Calculated properties

rhombohedral ordered Sr$_{0.5}$Ca$_{0.5}$O (R$\bar{3}$m), -1.2% uniaxial strain along [0001]; DFT-r2SCAN; volume 15.3 Å3/atom
orthorhombic In$_{2}$GaTe$_{2}$Se (Immm), +3% uniaxial strain along [010]; DFT-PBEsol; volume 26.7 Å3/atom
monoclinic Sc$_{2}$InN$_{3}$ (C2/m), C2/m order with 44% unlike pairs; DFT-PBE; volume 11.9 Å3/atom
monoclinic ordered In$_{0.5}$AlGa$_{0.5}$S$_{3}$ (Cm); SevenNet-0 (machine-learned potential) (remark: doubtful: it relaxed to a cell whose proportions differ from the given one's by over 8%); volume 23.6 Å3/atom